DFT (PBEsol) run on Ga2AlIn2Sb5 (R3m) finished: volume = 31.1 Å³/atom
r2SCAN meta-GGA run on Nb2Ru (I4/mmm) finished: elastic Debye temperature = 344.4 K
r2SCAN meta-GGA run on LaPdO4 (P-1, triclinic) finished: shear modulus (Hill average) = 35.62 GPa, Young's modulus (Hill average) = 95.34 GPa, Poisson's ratio (Hill average) = 0.338, longitudinal speed of sound in a polycrystal = 4.880 km/s, transverse speed of sound in a polycrystal = 2.412 km/s, elastic Debye temperature = 334.6 K
r2SCAN meta-GGA run on BaMn2SbAs (I4mm, tetragonal) (remark: not the ground state; doubtful: it relaxed to a cell whose proportions differ from the given one's by over 8%) finished: lowest optical phonon at the zone centre (negative if imaginary) = 69.15 cm⁻¹
HSE06 hybrid DFT run on Fr2LuAgBr6 (Fm-3m, cubic), [110] axis strained uniaxially by -1.5% finished: calculated band gap = 4.24 eV
DFT (PBEsol) run on InAlSb2 (R3m) finished: lowest optical phonon at the zone centre (negative if imaginary) = 28.52 cm⁻¹
r2SCAN meta-GGA run on Ba2Ga2TaNbO10 (P-1), +2.4% biaxial strain in the (001) plane finished: longest distance from Nb to its first shell of neighbours = 2.025 Å, strain normal to the (001) plane = -1.496 %
r2SCAN+D3(BJ) run on In4Se3S (Cm) finished: lattice constant a = 16.91 Å, lattice constant b = 3.985 Å, lattice constant c = 6.898 Å, density = 5.253 g/cm³, mean distance to the nearest neighbour = 2.599 Å, β of the conventional cell = 97.77 °
DFT (PBEsol) run on CuNbVO6 (P1, triclinic) finished: density = 4.217 g/cm³, mean distance to the nearest neighbour = 1.793 Å, lattice constant a = 3.713 Å, lattice constant b = 4.982 Å, lattice constant c = 6.836 Å, mean distance from V to its 5 nearest neighbours = 1.834 Å
r2SCAN meta-GGA run on Ti4MoWC4 (Pm, monoclinic), +0.75% (001) biaxial strain finished: longest distance from Ti to its first shell of neighbours = 2.196 Å, strain normal to the (001) plane = -0.453 %
HSE06 hybrid DFT run on CdZn2SeTe2 (P3m1, trigonal) (remark: doubtful: it includes the strain energy of another functional's geometry) finished: formation energy = -0.63 eV/atom
rVV10 run on Zr4InSnN2 (P-6m2, hexagonal) finished: calculated band gap = 0.00 eV
HISS+SOC run on Al5AsSb4 (I-4m2, tetragonal) finished: calculated band gap = 1.61 eV
HSE06 hybrid DFT run on Cs2PdF6 (P-3m1, trigonal), at 10 GPa finished: calculated band gap = 4.27 eV
LDA (VWN) run on Sc3WRu4 (P4/mmm, tetragonal) finished: density of states within about 0.2 eV of the Fermi level = 0.462 states/eV per atom
HSEsol run on YAl3Hf2N4 (Cm) (remark: doubtful: it includes the strain energy of another functional's geometry) finished: energy of mixing from Al2HfN2 and Y2HfN2 in the R-3m structure = 59.40 meV/atom
r2SCAN meta-GGA run on Mo4CoP (I422, tetragonal), fixed Ta4CoP cell finished: resistivity times mean free path, ρλ (along c) = 17.40 10⁻¹⁶ Ω m²
r2SCAN meta-GGA run on CaIn2O4 (Fd-3m, cubic) finished: lattice constant a = 9.280 Å, density = 5.547 g/cm³, mean distance to the nearest neighbour = 2.203 Å, mean distance from O to its 4 nearest neighbours = 2.207 Å
DFT (PBEsol) run on La2CuZnSi2 (P-6m2, hexagonal) (remark: without LO-TO splitting) finished: highest zone-center phonon frequency = 330 cm-1
PET-OMAD-S (machine-learned potential) run on BSi2As (I-42d, tetragonal) finished: shear modulus (Hill average) = 74.16 GPa, Young's modulus (Hill average) = 180.4 GPa, elastic constant C11 = 182.3 GPa, elastic constant C12 = 64.46 GPa, elastic constant C13 = 71.24 GPa, elastic constant C33 = 175.2 GPa
MACE-MPA-0 (machine-learned potential) run on Zr8Si3Ge (P422, tetragonal) finished: shear modulus (Hill average) = 76.50 GPa, Young's modulus (Hill average) = 189.3 GPa, highest zone-centre vibration of the computed cell = 227.2 cm⁻¹, energy of mixing from Zr2Si and Zr2Ge in the I4/mcm structure = 3.016 meV/atom, Poisson's ratio (Hill average) = 0.237, longitudinal speed of sound in a polycrystal = 5.948 km/s
HSE06 hybrid DFT run on ReRh2 (Cmcm) finished: volume = 13.6 Å³/atom
r2SCAN meta-GGA run on BaMgAl (I4/mmm, tetragonal) finished: volume = 32.0 Å³/atom
DFT (PBEsol) run on NbRuNiCu (Pmmm) (remark: doubtful: the average over energy may be far from the value at the Fermi level itself, and can even change the other way) finished: density of states within about 0.2 eV of the Fermi level = 0.273 states/eV per atom
OFR2 run on CsSrH2F (P4/mmm, tetragonal), +1% (001) biaxial strain finished: volume = 22.1 Å³/atom
HSE06 hybrid DFT run on Na3Ca3P2Sb (P-62m, hexagonal) finished: mean electron effective mass = 0.21 m_e
DFT (PBEsol) run on LuSc2InN4 (I4/mmm) finished: formation energy = -1.44 eV/atom
optB88-vdW run on KAgC2 (P4/mmm, tetragonal) finished: volume = 23.8 Å³/atom
TM run on ZrSn2S3Se3 (P3m1, trigonal) finished: calculated smallest direct gap = 1.377 eV
PET-OMat-S (machine-learned potential) run on LaHfC (Pmmn) (remark: without LO-TO splitting) finished: highest zone-center phonon frequency = 504 cm-1
HSE06+D3 run on B2ClBr5 (Pm, monoclinic) finished: volume = 33.9 Å³/atom
DFT (PBEsol) run on LaRhP (I41md, tetragonal), [110] axis strained uniaxially by -1.6% finished: lowest optical phonon at the zone centre (negative if imaginary) = 85.61 cm⁻¹